Q: What does PBEsol on HSE06 geometries give for the Ti_Hf–Si_Hf complex in HfO2 (Pca21, no. 29) (charge +1, spin 1/2, about C1 symmetry, nucleus: Si with 6 O at 1.77 to 1.86 Å, part of the defect, 1.83 Å from the atom with the most spin) (remark: a lower, rearranged state exists; the electron may be partly the host's own)?
A: The atomic spin population (Voronoi partitioning) is -0.009 electrons.